Computed values

formula; symmetry; case; functional; result
tetragonal Au3Sb2Sn; I4/mmm; (100) facet, 6.0-Å-thick slab; vdW-DF2; work function Φ 4.88 eV
tetragonal Al2As3B; I-4m2; (100) facet, 9.4-Å-thick slab; N12-SX; CBM depth below vacuum 4.53 eV
ScZn2; P6/mmm; -; DFT-HSE06; "density of states within about 0.2 eV of the Fermi energy 0.443 states/eV per atom; mean Fermi velocity ⟨v_F⟩ 6.714 10⁵ m/s"
SrZrO3; C2/c; (001) surface, 11.1 Å film; SevenNet-0 (machine-learned potential); surface energy γ 0.85 J/m2